Simulation summary

According to PBEsol, Ruddlesden-Popper ZrBa2O4 (3 GPa) has a lowest optical phonon at the zone centre (negative if imaginary) of 85.56 cm⁻¹, a mean electronic relative permittivity of 4.587, a long-wavelength refractive index (mean over directions) of 2.142 and a birefringence (extraordinary less ordinary index) of 0.041.
According to PBEsol, barium hexafluorozirconate (#225) has an energy of formation of -3.83 eV/atom.
According to PBEsol, CuAgZr4 (#97) has a calculated band gap of 0.00 eV.
According to vdW-DF2, Ag2SrSe2 (#164) has a volume of 27.8 Å³/atom.